## NbBiPb2O6 [#146]
r2SCAN+rVV10 results
average electron effective mass: 0.84 m_e

## InBNAs [#160]
HISS results
remark: doubtful
calculated lowest direct band-gap energy E_dir: 0.541 eV

## LuSH [#187]
r2SCAN meta-GGA results
crystallographic density D_x: 8.232 g/cm^3
avg. NN distance r_NN: 2.329 Å
lattice parameter along the a axis: 3.638 Å
cell length c: 3.661 Å
average distance from the Lu site to its 3 nearest neighbors: 2.100 Å

## Mg3ZnSeTe3 [Cm], +1.5% biaxial strain in the (100) plane, other dimensions held
PET-OMAD-S (machine-learned potential) results
remark: without LO-TO splitting
highest phonon wavenumber at q = 0 (without LO–TO splitting): 273 cm-1